dried amorphous SiO2, with strained, exposed Si and 1.4 free OH per nm², C atom (bonded to 2 H, C and Ru, and to Si of the surface) of intact adsorbed (2,4-dimethylpentadienyl)(ethylcyclopentadienyl)ruthenium, coverage 0.69 per nm²
functional: PBEsol ΔSCF on r2SCAN+rVV10 geometries
remark: not checked against measurements; one small patch, and a learned potential made the glass; the surface is metastable, as it has a lower form
core-level C 1s binding-energy shift (relative to C bonded to 2 H, C and Ru in gaseous Ru(EtCp)(dmpd)): 1.78 eV